DFT-r2SCAN gives eta-carbide W6Fe6C a bulk modulus of 264 GPa.
DFT-r2SCAN predicts that OsSi2P4 (P1) has a bulk modulus of 153 GPa.